Calculated properties

vacant As site near the interface of Al2O3 with As-terminated GaAs(001), depth 0.7 Å into GaAs from interface 1 (top As-terminated GaAs(001)/Al2O3 interface), bonded to 2 Al and 2 Ga | HISS (remark: one site in one model; includes a wider rearrangement of the stack; the defect moves or rebonds away from this site; the carrier is trapped on other atoms nearby; the same calculation in HSE06 missed its lab check) | effective correlation energy U (charge -1) 1.31 eV
reactant adduct in the vapor-phase ligand-exchange step MoBr4 + SiH2Cl2 → MoHBr3 + SiHBrCl2, triplet multiplicity | ωB97X-D3(BJ) | Si-Br distance (bond that the reaction forms) 3.61 Å | Si-Br Mayer bond order (bond that the reaction forms) 0.00
C replacing Si at the Ta-terminated WC-type TaN(0001)/C54 TiSi2(001) coincidence interface, one solute per 1.38 nm² of interface, 7:19 surface-cell match, rotation angle 4.2°, TaN under -1.2% and -1.8% in-plane strain, a shortest, c longest | RPBE (remark: the same calculation in r2SCAN missed its lab check; an idealized interface, with no sites tried inside the TaN; a lower, rearranged form on a fracture surface isn't counted; may depend strongly on the coverage; the conductor would break within itself first) | Rice-Wang change in the work of separation per solute atom (negative if embrittling) (solute on the TiSi2 fracture surface) -0.35 eV
a-InGaZnO (In:Ga:Zn = 2:1:3), O atom (bonded to 1 Ga and 2 Zn at 1.79 to 1.94 Å), quenched structure 4, no defects | LAK on r²SCAN geometries (remark: such values missed their lab check; a learned potential made the glass) | quadrupole coupling C_Q of ¹⁷O 4.14 MHz
(0001)-oriented β-Si3N4 covered by NH2 and NH species at respective areal densities of 6.0 and 6.0 per nm², etch step (*N)2(*NH)SiH + H2O(g) → (*N)2SiH(OH)···*NH2 (H2O adding across the Si-N back bond (to *NH)), in-plane cell area of 1.50 nm² | HSE06-D3(BJ)//r²SCAN+rVV10 (remark: r2SCAN+rVV10 missed its lab check on barriers) | activation barrier (from the adsorbed state) 1.76 eV
zircon (ZrSiO4), ruthenium substitutional on silicon | HSE06 (remark: less sure for a partly filled d or f shell; the host's gap may be too narrow) | transition level above valence band (+2/+1) 1.33 eV | transition level below conduction band (+2/+1) 5.13 eV | transition level above valence band (+1/0) 2.42 eV | transition level below conduction band (+1/0) 4.04 eV | transition level above valence band (0/-1) 3.67 eV | transition level below conduction band (0/-1) 2.79 eV
gas-phase ligand exchange Sc(MeCp)3 + Al(CH3)3 → Sc(MeCp)2(CH3) + Al(MeCp)(CH3)2 | transition-state theory with Eckart tunneling on ωB97M-V//ωB97X-D3(BJ) (remark: not checked against measurements; overstated, as the saddle lies below the reactants) | log10 of the reaction probability per collision (100 °C, high-pressure limit) -6.7 | log10 of the reaction probability per collision (200 °C, high-pressure limit) -6.6 | log10 of the reaction probability per collision (300 °C, high-pressure limit) -6.5 | log10 of the reaction probability per collision (400 °C, high-pressure limit) -6.4
fluorinated m-HfO2(-111) at a coverage of 18.3 F atoms nm⁻², surface Hf atom (bonded to 4 F and 4 O; 2.3 Å below the adsorbate-free surface's top heavy atom; one of 4 alike) beside intact adsorbed NMe3, surface coverage 0.76 nm⁻² | r²SCAN on r²SCAN+rVV10 geometries (remark: the surface is metastable, as it has a lower form; a bond of the surface opens) | Bader charge of Hf (ground state) 2.73 e | Bader charge of Hf (with the core hole, counting its charge) 2.92 e | range of the initial-state Hf 4f7/2 shifts over the like atoms (highest less lowest) 0.24 eV
rhombohedral AlLaO3 [R-3c], carbon substitutional on lanthanum | DD-RSH-CAM (remark: a charge may not be stable; this method missed its lab check) | lowest stable charge -3 e
hexagonal TiSi2 [P6222], C40 phase, pure shear stress on the (0001) plane in the [-12-10] direction | r2SCAN | strain energy (at 21% shear strain) 159.9 meV/atom | strain energy (at 24.5% shear strain) 208.2 meV/atom
4H-SiC [P63mc], complex of a nitrogen substitutional on carbon and a silicon vacancy, hk configuration, C(h) and Si(k) sites, total magnetic moment 2 μ_B for q = -1 and 1 μ_B for q = -2 | HSE06 (remark: such values missed their lab check) | emission width at 0 K (hole capture at charge -2) 0.38 eV
O vacancy near the o-HfO2(100)/a-SiO2 interface, within a-SiO2, 5.7 Å beyond interface 1, first shell of 2 Si | HSE06 (remark: one site in one model) | net spin moment (charge state -2) 0.00 μB | shortest distance across the vacancy, Si-Si (charge state -2) 4.83 Å
C diffusion along the Σ11 (113)[1-10] symmetric tilt grain boundary in fcc Au | RPBE (remark: the same calculation in r2SCAN missed its lab check) | migration barrier of the interstitial C (along [1-10]) 0.50 eV | migration barrier of the interstitial C (along [33-2]) 0.69 eV
(100)-oriented CaO with a clean surface, reaction Ca* + 2 HCOOH(g) → Ca vacancy holding 2 H + Ca(HCOO)2(g) at a top Ca atom (originally bonded to 5 O), cell area 1.37 nm² | r²SCAN+rVV10 (remark: this method missed its lab check on which materials etch) | overall reaction energy per atom removed -0.21 eV
wurtzite-type AlN with zinc substituted on 16.7% and hafnium on 16.7% of the cation sites, (0001)-oriented film at +1% epitaxial strain, biaxial, one Al32Zn8Hf8N48 special quasirandom structure, uniform switching through the hexagonal layered (h-BN-type) phase | HSE06 on r²SCAN+rVV10 geometries (remark: not checked against measurements) | switching barrier 261.7 meV per formula unit
SiGe (F-43m) with a substitutional vanadium concentration of 1.5×10²¹ cm⁻³ (6.25% of the germanium sublattice), ordered-alloy model without spin-orbit coupling, periodic arrangement of neutral dopant atoms, undoped bulk r2SCAN cell dimensions | r2SCAN (remark: not checked against measurements; the conduction band edge is ill-defined) | shift on doping of the lowest level into which the conduction band edge splits (majority spin) -1.365 eV | spectral weight of the lowest level into which the conduction band edge splits (majority spin) 10 % | shift on doping of the second-lowest level into which the conduction band edge splits (majority spin) 0.145 eV | spectral weight of the second-lowest level into which the conduction band edge splits (majority spin) 46 % | shift on doping of the third-lowest level into which the conduction band edge splits (majority spin) 0.508 eV | spectral weight of the third-lowest level into which the conduction band edge splits (majority spin) 35 %
cubic Mo [Im-3m], substitutional Ru-Ru pair on Mo sites, 108-site supercell, pair separation 4.44 Å, lattice-site separation 4.46 Å, 2 common host neighbors | r2SCAN (remark: this method missed its lab check on indium's pairs in Cu and Ag) | binding energy (positive if they attract) -0.029 eV
α-cristobalite SiO2(101) with 4.9 single silanols per nm², reaction O-Ta(NMe2)2(OH)2* + H2O → O-Ta(NMe2)(OH)3* + HNMe2 (co-reactant's ligand exchange; following O-H* + Ta(NMe2)5 → O-Ta(NMe2)4* + HNMe2 and then O-Ta(NMe2)4* + H2O → O-Ta(NMe2)3(OH)* + HNMe2 and then O-Ta(NMe2)3(OH)* + H2O → O-Ta(NMe2)2(OH)2* + HNMe2; the grafted Ta is bonded to one O and one OH of the surface), 1.63 nm² cell | r²SCAN+rVV10 | highest occupied level of the slab (after the step, with any gaseous product gone, relative to vacuum) -5.81 eV | lowest unoccupied level of the slab (after the step, with any gaseous product gone, relative to vacuum) -2.23 eV | change in the cell's outward dipole (after the step, with any gaseous product gone, from the surface before the step) -0.17 e Å
monoclinic Ga2O3, complex of a lithium substitutional on gallium and a silicon substitutional on gallium, charge +1, spin 1, on the Ga site with 4 O at a mean 1.84 Å and the Ga site with 4 O at a mean 1.84 Å, about C1 symmetry, nucleus: Ga with 6 O at 1.91 to 2.09 Å, 2.0 Å from the atom with the most spin | r²SCAN on HSE06 geometries (remark: the isotropic part lacks core polarization; in a test radical the isotropic part was over 25% off the all-electron value) | isotropic ⁶⁹Ga hyperfine coupling a -39.5 MHz | axial ⁶⁹Ga hyperfine coupling b (A∥ = a + 2b) -0.44 MHz
hexagonal AlTa2C [P63/mmc], hafnium substitutional on tantalum | r2SCAN | magnetic moment of Hf 0 μB | relaxation volume 3.4 Å³ | shortest Hf-C distance 2.22 Å | shortest Hf-Al distance 2.86 Å
Zr–O bond cleavage in Zr(OH)2F-OZr(OH)3 (a cluster model of ZrO2) by H2O2 in aqueous solution with the reagent's O–O bond left intact, microsolvated by 3 extra waters, 1 mol/L etchant, metal binds the entering ligand first | ωB97M-V/C-PCM//B3LYP-D4 (remark: this method missed its lab check; the change with temperature is unreliable; the metal has fewer neighbors than in many solids, so may react far more easily than its film; the metal may hold too few waters; ωB97M-V's barriers on metals are below measured ones; forms with a further bridge, which can be much lower, were left out) | log10 of the Eyring rate per bond in s⁻¹ (80 °C, 1 mol/L of etchant) 3.5
the aqueous cleavage of the Ga-N bond of GaF2(H2O)-NHGa(OH)2(H2O) (a cluster model of GaN) by HF, 3 further explicit waters, etchant at 1 mol/L, a path on which the metal first binds the new group | ωB97M-V/SMD//B3LYP-D4 (remark: this method missed its lab check; includes the metal's uptake of water; the metal may hold too few waters; forms with a further bridge, which can be much lower, were left out) | electronic energy of the reactant complex relative to the separated reactants -90.6 kJ/mol | electronic energy of the first transition state relative to the separated reactants (Ga-F forms and H transfer) -59.8 kJ/mol | electronic energy of the intermediate relative to the separated reactants (with the bond whole and a new group other than water on the metal) -102.4 kJ/mol | electronic energy of the second transition state relative to the separated reactants (Ga-N breaks and H transfer) -42.7 kJ/mol | electronic energy of the product complex relative to the separated reactants -128.6 kJ/mol
a-InGaZnO (In:Ga:Zn = 3:1:1), Ga atom (with a share of the trapped electrons; neighbours O at 1.87, 1.91 and 1.95 Å; nearest metal In at 2.63 Å; 1.64 Å from the defect) at an O vacancy with one H 4.0 Å away (charge -1; as H on metal; the missing O was bonded to 2 In and 2 Zn; the metals nearest to the vacant site are Ga at 1.6 Å, In at 1.6 Å, Zn at 2.1 Å, Ga at 3.2 Å and Zn at 3.4 Å) | r2SCAN (remark: a learned potential made the glass; it may ionize in a larger cell; metals trap two of the electrons, and in HSE06 such forms are almost never as stable as charge +1) | gain of s electrons in the atom's sphere (relative to the same atom without the defect) 0.11
GaN, iridium interstitial, charge -1, atom: Ir with 3 N at 2.10 to 2.49 Å and 5 Ga at 2.19 to 2.54 Å, part of the defect | HSE06 ΔSCF on r²SCAN geometries (remark: such values missed their lab check, which had only other elements; the frozen core may make Ir's shifts too large) | core-level Ir 4f binding-energy shift (relative to interstitial Ir at charge +1) -3.11 eV
Mn at a (11-24)[1-100] STGB in hcp Ru, areal solute density 1.55 atoms/nm² | PBEsol (remark: the same calculation in r2SCAN missed its lab check; the functionals disagree on the sign) | segregation energy from its most stable site in bulk Ru (negative if bound) (most stable site) 0.01 eV
gas-phase reaction RuCp2 + Si(NH2)(OSiH3)3 → Ru(NH2)Cp + Si(OSiH3)3(cyclo[CHCHCHCHCH]), second reactant: a molecular model of an amino group on oxide; surface modeled: silicon oxynitride | transition-state theory with Eckart tunneling on ωB97M-V//ωB97X-D3(BJ) (remark: not checked against measurements; another of the model's groups binds in the highest saddle, which may lie too low) | log10 of the reaction probability per collision (100 °C, high-pressure limit) -45.8 | log10 of the reaction probability per collision (200 °C, high-pressure limit) -36.5 | log10 of the reaction probability per collision (300 °C, high-pressure limit) -31.4 | log10 of the reaction probability per collision (400 °C, high-pressure limit) -27.9
gas-phase ligand exchange between GaH2(C2H5) and SiH4 to form GaH3 and SiH3CH2CH3 | transition-state theory with Eckart tunneling on ωB97M-V//ωB97X-D3(BJ) (remark: not checked against measurements) | log10 of the reaction probability per collision (100 °C, high-pressure limit) -20.7 | log10 of the reaction probability per collision (200 °C, high-pressure limit) -17.3 | log10 of the reaction probability per collision (300 °C, high-pressure limit) -15.0 | log10 of the reaction probability per collision (400 °C, high-pressure limit) -13.4
SiHI2 adsorbed on Si-terminated IrSi(011) (axes b < a < c) precovered with 2.5 CH2CHCH2 per nm², 1.57 nm² cell | r²SCAN+rVV10//rev-vdW-DF2 (remark: the same calculation in rev-vdW-DF2 missed its lab check on clean surfaces; the layer rearranges into a higher form than its reference, and a lower one may exist; an adsorbed state may be short-lived) | change in adsorption energy from the clean surface (positive if weaker) 0.69 eV
hexagonal VN [P-6m2], bound F–vacancy pair, with the vacancy on the V site,, F coordinated by 2 V and 4 N, vacancy formation energy included, F from HF releasing H2, removed V referenced to elemental V | PBEsol on rescaled r²SCAN geometries (remark: not checked against measurements) | solution energy (without zero-point energy) 7.36 eV | solution energy (with zero-point energy from r2SCAN) 7.35 eV
interstitial Ag atom in a-SiOₓ (x = 1.5), charge q = +1, E_F − E_VBM = E_g/2, mean of the per-cell minimum-energy sites | r2SCAN (remark: not checked against measurements; the glass is a bond-switching model) | solution energy (against bulk Ag) 2.40 eV | solution energy (against a free Ag atom) -0.47 eV
non-crystalline In-Ga oxide of metal composition In:Ga = 1:1, In atom (bonded to 6 O; 3.47 Å from the defect) at an O vacancy holding one H (charge -1; as H on metal; the missing O was bonded to 2 In and 1 Ga; nearest metals Ga at 1.9 Å, In at 2.3 Å, In at 2.5 Å, In at 3.6 Å and Ga at 3.7 Å) | HSE06 on r²SCAN geometries (remark: such values missed their lab check, which had only other elements; a learned potential made the glass; it may ionize in a larger cell; metals trap two of the electrons, and in HSE06 such forms are almost never as stable as charge +1) | quadrupole coupling C_Q of ¹¹⁵In 199 MHz
free-standing (001) slab of polar orthorhombic (Pca21) Hf0.5Zr0.5O2 with 6 cation layers, polar axis c, Hf and Zr in alternate planes, with 1 × (3 O replaced by 2 N) on each face per 26 Å² cell, faces named by its polarization as cut | r²SCAN+rVV10 (remark: not checked against measurements; the film left that phase as it relaxed, and what it became depends on the search) | mean bond length of N bound to 4 cations (inside the film) 2.08 Å | mean Bader charge of N bound to 4 cations (inside the film) -1.62 e